With PBEsol, we obtain for In3PAs2 (P-3m1) a density of states within about 0.4 eV of the Fermi level of 0.470 states/eV per atom.

Calculations on the monoclinic RhNb (0 0 1) surface (#11) (9.7 Å film) with PBEsol yield a work function of 4.1 eV.

With PBEsol, we obtain for neutral Cd_Hg (site 1 of 3) in tetragonal Hg6CdMgS8 (#111) (32-atom cell, from the pure elements) a formation energy of -0.9 eV.

With WC, we obtain for tetragonal Li16Au3Cu (#87) (remark: doubtful: it includes the strain energy of another functional's geometry) an energy of mixing from AuLi4 and CuLi4 in the I4/m structure of 0.316 meV/atom.